Calculated properties

Al2AsInP2 [P3m1] / WC / directionally averaged hole effective mass (harmonic mean) 0.246 m0